Calculations on a slab model of the (100) surface of BiHfMg (~11 Å slab cut parallel to the {110} planes of the tetragonal parent structure) with HISS yield an E_vac − EF of 4.04 eV.
With r2SCAN, we obtain for monoclinic Al3Cu7(100) [C2/m, #12] (12.8 Å thick layer) an E_vac − EF of 4.29 eV.
Calculations on orthorhombic tungsten diphosphide(100) (4.7 Å thick layer) with PBEsol yield an E_vac − EF of 4.66 eV.
With r2SCAN, we obtain for orthorhombic AlGaZn2Ca(100) [Imm2, #44] (10.2 Å thick layer) an E_vac − EF of 3.99 eV.
With PBEsol, we obtain for monoclinic BiCoZr3(010) [P21/m, #11] (7.9 Å thick layer) an E_vac − EF of 3.70 eV.
Calculations on hexagonal Ga2Pd4LaCa(11-20) [P-6m2, #187] (6.5 Å thick layer) with HSE06 yield an E_vac − EF of 3.48 eV.
Calculations on orthorhombic RhIr2(001) [Immm, #71] (8.1 Å thick layer) with r2SCAN+SOC yield an E_vac − EF of 4.80 eV.
With r2SCAN, we obtain for a (10-10) film of La3RuIn (about 13 Å thick (on the ordered crystal's own axes), with Lu for the outermost La) an E_vac − EF of 3.24 eV.